First-principles data

| Formula | Space group | System | Functional | Remark | Result |
|---|---|---|---|---|---|
| Ba2LaRuO6 | R-3 | Ga substituting for Ru, 1 in 4 | r²SCAN | not the ground state; doubtful | net spin magnetic moment per cell 7 μ_B |
| RuCoAl | F-43m | neutral Al-on-Ru antisite, 24-atom cell | HSE | - | average DOS within approximately ±0.4 eV of the Fermi level 0.421 states/eV per atom; spin polarization P close to the Fermi level -22.40 %; net spin magnetic moment per cell 20.05 μ_B; maximum site-projected spin moment 2.189 μ_B |
| RuPt2CuAl2 | P-4m2 | neutral Al vacancy (V(Al)) (site 2 of 2), periodic cell with 24 atoms | GGA-PBEsol | - | average DOS within approximately ±0.4 eV of the Fermi level 0.822 states/eV per atom |
| Cs2HgClBr3 | Immm | (100) surface, 5.4 Å film | LDA | doubtful: it includes the strain energy of another functional's geometry | specific surface energy 0.2 J m-2 |
| In2GaAs2Sb | I-4m2 | - | r²SCAN | - | cell volume per atom 29 A^3/atom |
| SrEuMg2Bi4 | Cmcm | - | WC | doubtful: it includes the strain energy of another functional's geometry | E_mix (ref. EuMgBi2 and SrMgBi2, both I4/mmm) 4.640 meV/atom |
| YNiZn11 | P-1 | - | GGA-PBEsol | - | average DOS within approximately ±0.4 eV of the Fermi level 0.360 states/eV per atom |
| Zr3CP | Cmcm | - | OFR2 | doubtful: it includes the strain energy of another functional's geometry | enthalpy of formation -1.2 eV per atom |
| Pt2AuCuPd4 | I4/mmm | - | GGA-PBEsol | - | computed bandgap energy 0.0 eV |
| ordered Ga2.5Al0.5NP2 | Cm | neutral antisite P on the Ga sublattice (P(Ga)) (site 1 of 5), periodic cell with 36 atoms | GGA-PBEsol | doubtful: the cell's symmetry or starting geometry may have kept it from a lower structure | computed largest gap near E_F 0.320 eV; computed E_LUMO − E_HOMO 0.000 eV |
| Co2Si3 | P-3m1 | (0001) face, film thickness 9.3 Å | r²SCAN | - | nearest-neighbor distance averaged over all atoms 2.284 Å; z_max − z_min of the slab's atomic positions 7.850 Å; shortest nearest-neighbor distance 2.258 Å |
| Ti5V8 | R-3m | - | MS0 | - | average DOS within approximately ±0.4 eV of the Fermi level 1.661 states/eV per atom |
| ordered CdS0.5Se0.5 | Pmmn | (010) face, film thickness 11.0 Å | LDA | - | average DOS within approximately ±0.2 eV of the Fermi level 0.211 states/eV per atom |
| Cs2AgVS4 | Fddd | Sn-for-vanadium substitution (Sn(V)), 16.7% Sn-doped | GGA-PBEsol | - | cell parameter a 5.821 Å; cell parameter along the b axis 13.86 Å; c 24.03 Å; mean dopant–neighbour distance over the 4 closest atoms 2.399 Å; change in average atomic volume 1.340 % |
| ordered Ga0.4Al0.6P | I-4m2 | Ge-for-P substitution (Ge(P)) (site 1 of 3), 1 in every 25 substituted | PBEsol+D3(BJ) | doubtful | net spin magnetic moment per cell 0.081 μ_B; maximum site-projected spin moment 0.007 μ_B |
| 2H-InAs | - | Ta-for-In substitution (Ta(In)), 12.5% Ta-doped | HISS | - | computed E_LUMO − E_HOMO 0.402 eV; net spin magnetic moment per cell 2 μ_B; maximum site-projected spin moment 1.228 μ_B |